Relaxed structures from a DFT study of interstitial H near the interface of amorphous Al2O3 on ZnO(11-20)

They can include metastable forms and reference structures, such as a clean host or a free molecule. Learned potentials proposed many of the starting structures, and made any amorphous part.

A periodic cell (Al50HO139Zn64, net moment 1 μB), relaxed in r2SCAN:
254
Lattice="11.2082 0 0 0 10.4233 0 0 0 24.4161" pbc="T T T"
Zn 7.516 2.726 0.257
O 3.927 7.181 0.506
O 9.687 1.756 0.592
Zn 3.816 5.183 0.621
O 7.564 10.079 0.574
Zn 9.555 10.225 0.597
O 7.54 4.652 0.661
O 3.781 2.097 0.844
Zn 1.868 2.643 0.803
O 1.86 4.635 0.755
O 9.464 7.301 0.845
Zn 1.98 7.93 0.776
Zn 7.63 7.964 0.819
O 1.986 9.835 0.773
Zn 3.731 0.091 0.932
Zn 9.297 5.275 0.96
O 6.735 2.107 2.165
Zn 6.638 5.224 2.238
Zn 4.826 7.821 2.248
Zn 6.737 0.149 2.292
Zn 10.351 2.535 2.264
O 4.732 4.662 2.273
O 6.681 7.219 2.344
O 4.887 9.811 2.308
O 10.389 9.784 2.335
Zn 1.037 10.411 2.339
O 1.042 1.975 2.387
Zn 4.89 2.699 2.392
O 10.408 4.532 2.366
O 1.125 7.194 2.428
Zn 10.481 7.83 2.437
Zn 1.034 5.243 2.475
Zn 7.621 2.63 3.844
O 3.917 1.97 3.934
O 9.479 1.967 3.929
O 7.587 4.602 3.894
Zn 3.88 5.233 3.949
O 3.916 7.209 3.891
O 7.625 9.795 3.871
Zn 3.921 10.409 3.937
Zn 2.039 2.575 3.979
O 2.032 4.553 3.997
Zn 9.462 5.172 3.999
O 9.489 7.152 3.994
Zn 2.055 7.84 4.022
Zn 7.626 7.811 3.958
O 2.047 9.81 3.954
Zn 9.489 10.414 3.958
O 6.726 1.952 5.496
Zn 10.44 2.56 5.542
O 4.828 4.56 5.543
Zn 6.699 5.185 5.534
Zn 4.848 7.786 5.536
O 4.869 9.761 5.526
Zn 6.733 10.395 5.521
O 1.104 1.946 5.595
Zn 4.859 2.581 5.551
O 10.44 4.537 5.583
Zn 1.096 5.171 5.617
O 1.112 7.149 5.612
O 6.711 7.161 5.58
Zn 10.448 7.771 5.592
O 10.454 9.752 5.554
Zn 1.106 10.393 5.569
Zn 7.673 2.538 7.116
O 7.653 4.515 7.13
O 7.697 9.728 7.116
Zn 3.925 10.373 7.124
O 3.926 1.927 7.165
O 9.541 1.907 7.187
Zn 2.056 2.552 7.201
O 2.042 4.528 7.226
Zn 9.521 5.137 7.216
Zn 3.905 5.157 7.171
O 3.918 7.133 7.16
O 9.527 7.117 7.212
Zn 2.053 7.765 7.222
Zn 7.662 7.751 7.19
O 2.061 9.742 7.171
Zn 9.557 10.352 7.194
Zn 4.901 2.547 8.748
Zn 6.723 5.131 8.732
O 4.933 9.7 8.688
Zn 6.792 10.333 8.734
O 6.76 1.888 8.765
Zn 10.483 2.51 8.791
O 4.847 4.52 8.8
O 10.462 4.484 8.835
Zn 1.111 5.137 8.841
O 6.743 7.105 8.838
Zn 4.877 7.726 8.761
Zn 10.47 7.725 8.807
O 10.493 9.709 8.843
Zn 1.137 10.372 8.774
O 1.157 1.923 8.864
O 1.134 7.116 8.863
Zn 7.716 2.5 10.349
O 7.659 4.471 10.323
O 2.176 9.674 10.304
Zn 4.072 10.355 10.262
O 9.586 1.827 10.445
O 3.973 1.909 10.381
Zn 2.125 2.616 10.423
Zn 3.931 5.142 10.409
O 9.548 7.042 10.419
O 3.975 7.118 10.419
Zn 2.095 7.699 10.448
O 7.699 9.647 10.351
Zn 9.536 10.286 10.438
O 2.042 4.576 10.499
Zn 9.537 5.039 10.474
Zn 7.677 7.673 10.454
O 4.946 9.739 11.938
Zn 1.915 0.121 11.951
O 6.771 1.824 12.024
Zn 10.603 2.366 12.027
Zn 4.869 2.484 12.039
Zn 6.791 5.069 11.983
Zn 6.841 10.226 12.025
O 1.306 1.869 12.146
O 10.501 4.346 12.106
O 4.883 4.494 12.08
Zn 10.449 7.466 12.077
Zn 4.863 7.731 12.057
Zn 1.145 5.063 12.228
O 6.707 7.045 12.239
O 1.196 7.165 12.231
O 10.312 9.508 12.265
H 11.182 9.861 12.491
O 7.974 4.127 13.154
O 9.186 6.503 13.248
O 2.716 9.384 13.237
O 3.695 1.563 13.345
O 7.968 9.25 13.255
O 9.253 1.535 13.432
Al 7.709 2.442 13.423
O 2.449 4.18 13.429
O 3.725 6.773 13.406
Al 4.206 10.301 13.54
Al 4.001 5.02 13.578
Al 7.789 7.534 13.614
Al 2.254 7.742 13.589
Al 9.622 4.809 13.675
Al 2.19 2.407 13.87
Al 9.432 9.918 14.051
O 0.541 2.865 14.383
O 0.179 5.562 14.374
O 11.012 0.226 14.592
O 5.494 9.947 14.568
O 6.721 2.005 14.811
Al 10.352 1.944 14.854
O 4.893 4.245 14.872
O 9.818 8.325 14.937
O 9.497 3.706 15.116
O 1.287 8.14 15.069
Al 11.068 7.084 15.183
Al 1.25 4.372 15.314
O 7.43 7.28 15.348
Al 6.734 0.299 15.441
O 8.489 0.027 15.568
O 2.342 0.442 15.665
Al 0.933 9.874 15.707
O 2.511 2.999 15.753
O 2.698 5.562 15.759
Al 6.132 3.226 15.962
Al 3.757 4.175 16.278
O 6.85 4.845 16.278
O 4.915 7.723 16.346
Al 8.862 7.687 16.364
Al 6.213 6.493 16.461
O 10.134 1.804 16.625
O 10.254 6.608 16.675
Al 9.975 3.56 16.816
Al 3.128 1.511 16.855
O 4.623 2.696 16.941
O 0.365 4.355 16.91
Al 3.401 6.763 17.012
O 6.289 0.101 17.122
Al 9.425 0.173 17.125
O 11.078 9.74 17.227
O 7.26 2.737 17.357
O 4.567 5.407 17.468
Al 4.99 9.132 17.638
O 8.678 8.814 17.69
O 3.853 0.044 17.81
O 1.692 6.858 17.753
Al 7.428 4.548 17.923
Al 0.162 5.919 18.016
O 7.228 6.62 17.97
O 9.187 4.425 18.17
Al 7.009 1.275 18.268
O 2.129 1.632 18.427
O 3.862 7.892 18.453
O 8.656 0.743 18.652
O 2.773 4.191 18.849
Al 7.559 8.116 18.893
Al 11.085 9.039 18.881
Al 4.5 4.518 19.044
Al 1.308 3.082 19.104
O 10.653 7.319 19.146
Al 2.8 0.168 19.199
O 6.258 4.189 19.241
Al 2.338 7.683 19.182
O 6.106 9.114 19.161
O 1.608 9.272 19.331
O 10.853 2.403 19.386
O 0.377 4.768 19.433
Al 9.952 3.961 19.777
O 6.259 1.498 19.94
Al 9.67 1.276 20.111
O 10.367 9.96 20.211
O 8.622 2.788 20.321
Al 6.953 3.154 20.549
O 2.159 6.658 20.508
O 8.126 7.742 20.506
Al 5.703 10.275 20.465
O 3.896 10.332 20.649
Al 2.311 4.83 20.683
Al 9.769 6.971 20.674
O 4.178 4.755 20.784
O 1.778 3.059 20.866
O 9.451 5.24 20.929
O 6.856 4.407 21.821
O 11.02 7.64 21.78
O 6.637 9.67 21.837
O 1.369 0.194 22.029
O 10.129 1.193 21.982
Al 10.87 9.948 21.973
Al 5.264 5.105 22.116
O 5.439 6.866 22.141
Al 7.087 7.802 22.126
Al 1.641 1.999 22.21
Al 1.586 7.104 22.168
Al 3.12 10.134 22.345
O 1.818 5.28 22.377
Al 8.63 4.957 22.544
O 2.913 8.294 22.533
O 3.29 1.599 22.722
O 8.473 6.815 22.785
O 8.76 3.298 23.105
Al 10.109 2.288 23.38
Al 4.562 7.945 23.407
O 10.164 9.237 23.45
O 0.662 2.814 23.491
O 4.604 4.189 23.502
O 6.116 1.594 23.613
O 10.281 5.325 23.604
Al 10.219 7.376 23.567
O 4.507 9.83 23.56
Al 6.353 10.184 23.604
Al 4.547 2.414 23.671
Al 0.824 5.067 23.778
O 6.376 8.266 23.811
O 0.861 6.99 23.926

A periodic cell (Al50HO139Zn64, net moment 1 μB), relaxed in r2SCAN:
254
Lattice="11.2082 0 0 0 10.4233 0 0 0 24.4161" pbc="T T T"
Zn 7.507 2.731 0.257
O 3.928 7.182 0.51
O 9.693 1.756 0.594
Zn 3.814 5.186 0.623
O 7.562 10.081 0.571
Zn 9.552 10.226 0.59
O 7.536 4.66 0.658
Zn 1.872 2.645 0.806
O 1.861 4.634 0.755
O 9.462 7.3 0.842
Zn 1.979 7.93 0.77
Zn 7.63 7.963 0.815
O 1.987 9.837 0.762
Zn 3.731 0.092 0.938
O 3.784 2.099 0.851
Zn 9.295 5.274 0.96
O 6.737 2.11 2.164
Zn 6.638 5.229 2.237
Zn 4.826 7.822 2.249
Zn 6.734 0.152 2.287
Zn 10.355 2.538 2.262
O 4.733 4.665 2.274
O 6.681 7.223 2.343
O 4.887 9.812 2.312
O 10.391 9.782 2.322
Zn 1.038 10.41 2.329
O 1.044 1.974 2.387
Zn 4.892 2.703 2.396
O 10.411 4.533 2.363
O 1.127 7.196 2.426
Zn 10.482 7.829 2.43
Zn 1.037 5.246 2.471
Zn 7.622 2.634 3.843
O 3.921 1.97 3.937
O 9.48 1.97 3.925
O 7.589 4.604 3.892
Zn 3.882 5.235 3.95
O 3.919 7.21 3.894
O 2.049 9.809 3.944
O 7.622 9.798 3.869
Zn 3.922 10.41 3.94
Zn 9.485 10.418 3.932
Zn 2.043 2.574 3.977
O 2.035 4.552 3.991
Zn 9.463 5.172 3.995
O 9.489 7.151 3.986
Zn 2.058 7.841 4.02
Zn 7.628 7.812 3.956
O 6.73 1.955 5.496
Zn 10.445 2.564 5.534
O 4.834 4.561 5.541
Zn 6.704 5.188 5.534
Zn 4.851 7.785 5.539
O 10.455 9.746 5.519
O 4.865 9.76 5.531
Zn 6.726 10.399 5.514
O 1.106 1.945 5.593
Zn 4.863 2.584 5.554
O 10.444 4.538 5.579
Zn 1.102 5.168 5.614
O 1.116 7.146 5.609
O 6.715 7.165 5.581
Zn 10.454 7.765 5.58
Zn 1.107 10.393 5.556
Zn 7.675 2.542 7.118
O 7.66 4.518 7.13
O 7.677 9.739 7.124
Zn 3.913 10.37 7.126
Zn 9.541 10.356 7.125
O 3.933 1.924 7.165
O 9.546 1.908 7.184
Zn 2.064 2.548 7.199
O 2.053 4.522 7.215
Zn 9.525 5.144 7.208
Zn 3.916 5.155 7.172
O 3.927 7.131 7.166
O 9.527 7.122 7.202
Zn 2.06 7.756 7.219
Zn 7.662 7.759 7.191
O 2.053 9.732 7.154
Zn 6.731 5.143 8.731
O 4.868 9.703 8.718
Zn 6.709 10.335 8.719
O 6.77 1.889 8.768
Zn 4.902 2.541 8.752
Zn 10.51 2.541 8.767
O 4.865 4.515 8.793
O 10.476 4.503 8.828
Zn 1.141 5.119 8.844
O 6.75 7.116 8.841
Zn 4.876 7.728 8.774
Zn 10.491 7.704 8.794
O 10.493 9.693 8.775
Zn 1.145 10.362 8.762
O 1.163 1.911 8.86
O 1.151 7.1 8.863
Zn 9.38 10.408 10.136
O 7.675 4.495 10.324
O 7.655 9.65 10.332
O 2.112 9.659 10.319
Zn 3.973 10.349 10.312
O 4.004 1.906 10.388
O 9.589 1.864 10.431
Zn 7.695 2.532 10.359
Zn 3.95 5.112 10.412
O 9.57 7.049 10.418
O 3.995 7.09 10.428
Zn 2.122 7.685 10.448
Zn 2.141 2.542 10.45
O 2.071 4.517 10.478
Zn 9.56 5.034 10.481
Zn 7.696 7.672 10.458
O 4.946 9.715 11.909
O 6.806 1.811 12.032
Zn 10.633 2.337 12.032
Zn 6.826 5.075 12.004
Zn 10.507 7.447 12.047
Zn 1.442 10.322 11.988
O 1.322 1.804 12.145
Zn 4.893 2.464 12.056
O 10.536 4.324 12.097
O 4.925 4.485 12.081
Zn 4.897 7.717 12.059
Zn 6.836 10.209 12.063
Zn 1.184 5.031 12.198
O 1.267 7.081 12.228
O 6.758 7.056 12.246
O 10.798 9.389 12.531
O 8.026 4.109 13.141
O 8.125 9.242 13.15
O 2.686 9.37 13.204
O 9.25 6.492 13.254
H 0.164 9.243 13.303
O 9.298 1.503 13.447
O 3.735 1.576 13.378
Al 7.75 2.428 13.43
O 2.484 4.163 13.401
O 3.781 6.762 13.43
Al 4.176 10.293 13.488
Al 4.032 5.003 13.569
Al 7.871 7.549 13.602
Al 2.298 7.713 13.591
Al 9.673 4.792 13.674
Al 2.201 2.397 13.802
Al 9.476 9.944 14.087
O 0.565 2.853 14.373
O 0.191 5.531 14.395
O 5.548 9.957 14.454
O 11.029 0.239 14.718
O 6.744 2.016 14.812
Al 10.379 1.95 14.888
O 4.904 4.238 14.879
O 1.27 8.132 15.043
O 9.816 8.324 14.965
O 9.518 3.689 15.122
Al 11.056 7.06 15.179
Al 1.259 4.343 15.334
O 7.44 7.293 15.322
Al 6.724 0.305 15.422
O 8.477 0.02 15.564
O 2.399 0.365 15.734
O 2.516 2.977 15.764
O 2.696 5.548 15.764
Al 0.962 9.855 15.787
Al 6.141 3.232 15.959
Al 3.76 4.162 16.277
O 6.862 4.854 16.271
O 4.915 7.731 16.343
Al 6.223 6.506 16.433
Al 8.855 7.672 16.383
O 10.119 1.806 16.655
O 10.251 6.59 16.681
Al 9.967 3.558 16.834
Al 3.144 1.505 16.875
O 0.368 4.335 16.93
O 4.636 2.696 16.952
Al 3.406 6.753 17.013
O 6.275 0.1 17.099
Al 9.42 0.163 17.132
O 11.081 9.733 17.27
O 7.262 2.743 17.36
O 4.57 5.403 17.466
O 8.68 8.822 17.691
Al 4.988 9.132 17.65
O 1.691 6.862 17.754
O 3.885 0.062 17.872
Al 7.426 4.555 17.92
O 7.247 6.643 17.94
Al 0.162 5.916 18.024
O 9.183 4.432 18.181
Al 6.995 1.274 18.258
O 2.124 1.629 18.437
O 3.866 7.885 18.452
O 8.639 0.739 18.657
O 2.769 4.193 18.848
Al 7.562 8.128 18.892
Al 11.088 9.034 18.913
Al 4.498 4.516 19.041
Al 1.3 3.083 19.1
Al 2.797 0.178 19.229
O 6.26 4.205 19.24
O 10.648 7.315 19.154
Al 2.344 7.682 19.186
O 6.11 9.124 19.162
O 10.846 2.405 19.392
O 0.375 4.769 19.445
O 1.614 9.269 19.353
Al 9.948 3.961 19.786
O 6.248 1.506 19.934
Al 9.659 1.277 20.112
O 10.358 9.961 20.226
O 8.615 2.788 20.326
Al 6.947 3.159 20.545
O 2.163 6.656 20.51
O 8.119 7.738 20.504
Al 5.697 10.283 20.468
Al 2.308 4.827 20.681
Al 9.762 6.965 20.682
O 3.894 10.335 20.675
O 4.176 4.748 20.782
O 1.777 3.055 20.864
O 9.443 5.236 20.936
O 6.851 4.407 21.822
O 11.017 7.626 21.784
O 6.635 9.674 21.836
O 1.364 0.2 22.037
O 10.126 1.202 21.988
Al 10.866 9.961 21.982
Al 5.258 5.105 22.116
O 5.433 6.866 22.141
Al 7.082 7.803 22.125
Al 1.636 2.006 22.214
Al 1.584 7.099 22.171
O 1.817 5.275 22.376
Al 3.113 10.136 22.363
Al 8.619 4.956 22.548
O 2.907 8.294 22.542
O 3.281 1.603 22.737
O 8.469 6.816 22.783
O 8.75 3.299 23.112
Al 10.104 2.297 23.384
Al 4.56 7.945 23.41
O 10.164 9.234 23.449
O 0.657 2.83 23.491
O 4.602 4.191 23.504
O 6.111 1.595 23.613
O 10.276 5.322 23.604
Al 10.22 7.371 23.565
O 4.506 9.83 23.567
Al 6.35 10.186 23.603
Al 4.544 2.416 23.676
Al 0.82 5.054 23.775
O 6.375 8.267 23.808
O 0.86 6.982 23.928

A periodic cell (Al50HO139Zn64, charge -1), relaxed in r2SCAN:
254
Lattice="11.2082 0 0 0 10.4233 0 0 0 24.4161" pbc="T T T"
Zn 7.521 2.68 0.28
O 3.951 7.154 0.538
O 9.666 1.702 0.626
Zn 3.843 5.151 0.638
O 7.561 10.039 0.599
Zn 9.554 10.172 0.59
Zn 1.863 2.605 0.799
O 1.882 4.618 0.781
O 7.54 4.578 0.767
Zn 2.004 7.922 0.777
Zn 7.644 7.915 0.833
O 1.996 9.819 0.818
Zn 3.748 0.06 0.934
O 3.783 2.068 0.858
Zn 9.3 5.222 0.924
O 9.476 7.259 0.859
O 6.717 2.078 2.206
Zn 6.732 0.125 2.303
Zn 10.346 2.53 2.259
O 4.727 4.657 2.321
Zn 6.634 5.219 2.296
Zn 4.832 7.814 2.272
O 10.387 9.766 2.348
O 1.039 1.976 2.41
Zn 4.881 2.69 2.402
O 10.412 4.525 2.378
O 1.142 7.186 2.442
O 6.688 7.215 2.384
Zn 10.494 7.812 2.43
O 4.876 9.802 2.351
Zn 1.03 10.413 2.358
Zn 1.037 5.234 2.485
O 9.467 1.978 3.926
Zn 7.609 2.642 3.86
O 3.929 7.23 3.935
O 7.612 9.809 3.912
Zn 3.913 0.006 3.97
Zn 9.478 0.003 3.951
O 3.911 1.99 3.963
Zn 2.036 2.596 3.983
O 2.03 4.574 4.021
O 7.582 4.614 3.957
Zn 9.457 5.187 3.99
Zn 3.877 5.254 3.987
O 9.492 7.165 3.995
Zn 7.63 7.826 3.996
Zn 2.063 7.86 4.027
O 2.039 9.827 3.981
O 6.711 1.991 5.515
Zn 10.428 2.595 5.527
Zn 1.089 0.004 5.588
Zn 6.715 0.011 5.555
O 1.09 1.979 5.591
Zn 4.849 2.625 5.578
O 4.821 4.605 5.59
O 10.435 4.571 5.581
Zn 1.087 5.21 5.634
Zn 6.692 5.23 5.584
O 1.12 7.188 5.622
O 6.72 7.206 5.632
Zn 4.859 7.833 5.58
Zn 10.453 7.808 5.583
O 4.847 9.807 5.576
O 10.435 9.787 5.558
O 9.504 1.94 7.14
Zn 7.648 2.602 7.14
Zn 3.914 0.005 7.196
O 3.919 1.986 7.186
Zn 2.051 2.608 7.185
O 2.051 4.581 7.224
O 7.632 4.581 7.187
Zn 3.911 5.224 7.234
Zn 9.507 5.189 7.213
O 3.96 7.201 7.218
O 9.515 7.164 7.178
Zn 2.088 7.816 7.225
O 2.05 9.79 7.174
O 7.642 9.78 7.164
Zn 9.508 10.388 7.194
Zn 7.652 7.804 7.273
Zn 10.465 2.534 8.74
O 1.136 1.955 8.803
O 6.727 1.957 8.755
Zn 4.878 2.622 8.792
O 10.48 4.497 8.772
Zn 6.705 5.233 8.806
O 1.172 7.162 8.834
Zn 10.506 7.763 8.764
O 10.456 9.746 8.803
O 4.851 9.795 8.795
Zn 1.112 10.398 8.797
Zn 6.719 10.4 8.797
O 4.835 4.6 8.854
Zn 1.115 5.186 8.861
O 6.774 7.205 8.947
Zn 4.894 7.82 8.862
O 9.505 1.884 10.339
O 9.623 6.975 10.296
O 2.071 9.741 10.348
Zn 3.917 0.005 10.42
O 3.985 1.998 10.412
Zn 2.131 2.639 10.356
Zn 7.65 2.588 10.364
O 7.633 4.555 10.369
Zn 9.541 5.031 10.427
Zn 2.119 7.771 10.447
O 7.653 9.739 10.375
O 2.036 4.611 10.487
Zn 3.929 5.2 10.526
O 3.994 7.179 10.478
Zn 9.52 10.32 10.451
Zn 7.775 7.744 10.605
Zn 10.572 2.352 11.887
O 1.249 1.833 11.954
O 6.75 1.878 12.007
O 10.506 4.314 12.02
Zn 10.39 7.719 11.958
O 4.884 9.763 11.994
Zn 6.753 10.276 12.04
Zn 4.867 2.602 12.117
Zn 6.8 5.179 12.101
O 1.119 7.237 12.145
H 8.767 8.262 12.102
O 10.497 9.815 12.106
Zn 1.196 10.264 12.053
O 4.909 4.61 12.161
Zn 4.916 7.767 12.177
Zn 1.123 5.155 12.255
O 6.77 7.127 12.455
O 8.005 4.084 13.094
O 2.564 9.45 13.19
O 3.664 1.612 13.319
O 2.529 4.156 13.278
O 9.346 1.575 13.411
Al 2.125 2.439 13.423
Al 7.743 2.403 13.403
O 3.658 6.832 13.374
Al 2.175 7.785 13.539
Al 9.649 4.716 13.586
O 9.365 6.427 13.555
O 7.785 9.712 13.59
Al 4.053 10.332 13.588
Al 3.959 5.092 13.743
Al 8.094 7.776 13.651
Al 9.625 10.12 13.77
O 0.372 5.491 14.237
O 0.699 2.867 14.337
O 9.819 8.488 14.536
O 11.11 0.324 14.599
O 5.304 9.951 14.657
O 6.882 1.857 14.816
Al 10.495 2.014 14.829
O 4.939 4.069 14.827
Al 10.854 6.999 14.827
O 9.551 3.666 15.013
O 1.149 8.096 14.957
Al 6.863 0.026 15.255
Al 1.358 4.348 15.307
O 7.621 7.588 15.433
O 2.924 5.508 15.546
Al 0.978 9.809 15.654
O 2.42 0.302 15.775
O 8.663 10.235 15.828
Al 6.19 3.119 15.899
O 2.424 3.056 16.116
O 6.875 4.851 16.207
Al 3.846 4.055 16.289
Al 9.091 8.312 16.268
Al 6.508 6.589 16.384
O 5.045 7.593 16.351
O 10.281 6.899 16.498
O 10.27 1.963 16.608
Al 9.935 3.695 16.726
O 0.258 4.543 16.719
Al 3.143 1.472 16.901
O 4.708 2.552 16.877
Al 3.521 6.672 16.966
O 6.385 10.361 17.026
Al 9.614 0.449 17.165
O 11.055 9.749 17.157
O 7.283 2.714 17.326
O 4.475 5.242 17.534
O 1.775 6.717 17.639
Al 5.042 9.093 17.582
O 3.963 0.038 17.893
Al 7.362 4.557 17.905
Al 0.154 5.962 17.853
O 8.912 8.688 18.005
O 9.137 4.417 18.136
O 7.158 6.502 18.064
Al 7.009 1.185 18.154
O 3.832 7.885 18.372
O 2.14 1.54 18.516
O 8.696 0.79 18.629
Al 10.873 8.96 18.793
Al 7.593 7.985 18.935
O 2.776 4.079 19.021
Al 4.487 4.438 19.104
O 10.749 7.203 19.13
Al 2.282 7.6 19.077
O 6.147 9.015 19.149
Al 2.783 0.026 19.178
Al 1.316 3.001 19.174
O 6.24 4.097 19.245
O 1.517 9.178 19.24
O 0.343 4.68 19.255
O 10.863 2.315 19.422
Al 9.967 3.907 19.701
O 6.295 1.403 19.886
Al 9.663 1.232 20.148
O 10.329 9.899 20.228
O 8.646 2.755 20.356
Al 5.709 10.188 20.414
Al 6.962 3.061 20.504
O 2.169 6.604 20.468
Al 9.842 6.881 20.627
O 8.167 7.625 20.561
Al 2.365 4.772 20.732
O 3.899 10.226 20.655
O 4.217 4.698 20.857
O 9.521 5.167 20.926
O 1.681 3.056 20.972
O 6.894 4.317 21.813
O 11.03 7.578 21.782
O 6.63 9.604 21.833
O 1.379 0.108 22.045
O 10.131 1.134 22.022
Al 10.867 9.882 21.962
Al 1.617 7.083 22.124
Al 7.119 7.729 22.141
Al 1.634 1.913 22.242
Al 5.322 5.037 22.153
O 5.476 6.795 22.186
Al 3.147 10.072 22.328
O 1.88 5.283 22.418
Al 8.651 4.885 22.489
O 2.949 8.236 22.546
O 3.307 1.541 22.723
O 8.46 6.707 22.851
O 8.799 3.281 23.177
Al 10.127 2.229 23.415
Al 4.589 7.893 23.419
O 10.145 9.175 23.445
O 6.128 1.543 23.639
O 0.685 2.667 23.566
O 4.654 4.138 23.552
O 10.339 5.293 23.623
Al 10.218 7.318 23.561
O 4.519 9.78 23.587
Al 6.365 10.132 23.598
Al 4.556 2.361 23.681
Al 0.878 5.133 23.817
O 6.401 8.225 23.826
O 0.882 7.003 23.933
